Q: What does PBEsol give for the Co_Pd defect in SmPdP (space group P6_3/mmc) (on 1 of 8 sublattice sites) (remark: doubtful)?
A: The density of states within about 0.4 eV of the Fermi level is 2.590 states/eV per atom, the spin polarisation near the Fermi level is 88.40 %, the net spin moment of the cell is 42.89 μB and the largest spin moment on one atom is 5.475 μB.